With r²SCAN, we obtain for an O vacancy with added N near the interface of amorphous Al2O3 on amorphous InGaZn4O7 (0.7 Å into the amorphous Al2O3 from interface 1) (remark: one site in one model; includes a wider rearrangement of the stack; a lower structure may be missing; not checked against measurements) an Eb(N) at EF = EV of a-InGaZn4O7 (vs. free N atom, Eb > 0 means bound) of 1.22 eV, a binding energy of N relative to a free N atom (positive if bound), Fermi level at midgap of amorphous InGaZn4O7 of 2.54 eV and an energy gain on capture of a free N atom (positive if bound), Fermi level at the a-InGaZn4O7 conduction band minimum of 3.87 eV.